Simulation summary

[PBEsol] GeSn (space group C2/m): electronic DOS in a window of about ±0.2 eV centered on the Fermi energy = 0.040 states/eV per atom
[r2SCAN] Al₃GaN₃P (space group Cm), (010)-plane biaxial strain: +3%, cell clamped out of plane: electronic DOS in a window of about ±0.2 eV centered on the Fermi energy = 0.056 states/eV per atom, total energy per atom referenced to zero strain = 23.95 meV/atom, direction-averaged in-plane stress σip (positive for tension) = 9.173 GPa
[HSE06] Ir₃Zn (space group P-6m2): electronic DOS in a window of about ±0.2 eV centered on the Fermi energy = 0.687 states/eV per atom, avg. Fermi velocity vF = 4.991 10⁵ m/s
[optPBE-vdW] GaPSc₂ (space group Cmcm), +1% (001) biaxial strain: electronic DOS in a window of about ±0.2 eV centered on the Fermi energy = 0.574 states/eV per atom, total energy per atom referenced to zero strain = 1.394 meV/atom, direction-averaged in-plane stress σip (positive for tension) = 1.190 GPa
[HSE06] PdAlSb (space group F-43m), on the lattice of NiAlSb: electronic DOS in a window of about ±0.2 eV centered on the Fermi energy = 0.181 states/eV per atom, avg. Fermi velocity vF = 8.624 10⁵ m/s
[PBEsol+D3(BJ)] Mg3SnS4 (space group P4/mmm), +5.4% shear strain between [100] and [001]: electronic DOS in a window of about ±0.2 eV centered on the Fermi energy = 0.023 states/eV per atom
[r2SCAN+SOC] AsPbSbZn (space group Cc), lattice parameters set to ZnSnAsSb values: electronic DOS in a window of about ±0.2 eV centered on the Fermi energy = 0.056 states/eV per atom
[PBEsol] PtSiSrZn₂ (space group I4mm): electronic DOS in a window of about ±0.2 eV centered on the Fermi energy = 0.356 states/eV per atom, G_VRH = 35.44 GPa, polycrystalline Young's modulus (Hill) = 93.62 GPa, stiffness matrix element C11 = 142.4 GPa, stiffness matrix element C12 = 32.82 GPa, stiffness matrix element C13 = 75.87 GPa
[BEEF-vdW] SSe₂TeZr₂ (space group P3m1), lattice parameters set to Ge₂SSe₂Te values (remark: doubtful: it relaxed to a cell whose proportions differ from the given one's by over 8%): electronic DOS in a window of about ±0.2 eV centered on the Fermi energy = 0.309 states/eV per atom
[AM05] HfNb2N (space group P4/nmm): electronic DOS in a window of about ±0.2 eV centered on the Fermi energy = 0.794 states/eV per atom
[vdW-DF-cx] Cu₂Ga₂ScY (space group P-3m1): electronic DOS in a window of about ±0.2 eV centered on the Fermi energy = 0.513 states/eV per atom
[vdW-DF-C09] Ga₃La (space group Pmmn): electronic DOS in a window of about ±0.2 eV centered on the Fermi energy = 0.275 states/eV per atom